{"formula": "BeTe2Zn", "sg": "No. 115", "case": "neutral beryllium vacancy, 32-atom simulation cell", "xc": "DFT-PBEsol", "remark": "doubtful: the moment doesn't fit the electron count, so bands are partly filled on this k-mesh", "net spin moment of the cell [μB]": 0.610, "largest spin moment on one atom [μB]": 0.038}
{"formula": "Sc4Pd2AuGa", "sg": "R-3m", "case": "Zn substituting for Ga, 1 in 4", "xc": "DFT-r2SCAN", "lattice constant a [Å]": 4.703, "lattice constant c [Å]": 23.20, "mean distance from the doped site to its 14 nearest neighbours [Å]": 3.041, "change in volume per atom [%]": -0.129}
{"formula": "Fe3N2 (100)", "sg": "No. 62", "case": "5.7 Å slab", "xc": "DFT-PBEsol", "remark": "doubtful", "density of states within about 0.2 eV of the Fermi level [states/eV per atom]": 0.727, "spin polarisation near the Fermi level [%]": -8.83, "largest spin moment on one atom [μB]": 1.528}
{"formula": "Mn2S6Ta", "case": "two-dimensional structure", "xc": "DFT-PBEsol", "work function [eV]": 5.50}
{"formula": "As2CoCr (100)", "sg": "No. 31", "case": "6.9 Å slab", "xc": "DFT-HSE06", "computed band gap [eV]": 0.00}
{"formula": "RuNi4Al5", "sg": "P4/m", "case": "neutral Ru-on-Ni antisite, 30-atom cell, from the pure elements", "xc": "DFT-r2SCAN", "defect formation energy [eV]": -0.22}
{"formula": "strontium peroxide (SrO2)", "sg": "No. 71", "case": "(100) surface plane, 18.9 Å slab", "xc": "PBEsol+D3(BJ)", "ionization energy [eV]": 3.20}
{"formula": "Ba2PtCuZn6", "sg": "R-3m", "case": "Ga substituting for Zn, 1 in 18", "xc": "DFT-r2SCAN", "density of states within about 0.4 eV of the Fermi level [states/eV per atom]": 0.479}